formula; case; functional; remark; isotropic hyperfine interaction with the ²⁹Si nucleus [MHz]; ²⁹Si anisotropic hyperfine parameter b (with A∥ = a + 2b) [MHz]
β-silicon nitride; B_Si-Si_N pair, charge +1, spin 1/2, on the N site with 3 Si at a mean 1.73 Å, about C1 symmetry, nucleus: Si with 4 N at 1.72 to 1.75 Å, 4.04 Å from the atom with the most spin; hybrid DFT (HSE06); the isotropic part lacks core polarization; -19.9; -2.08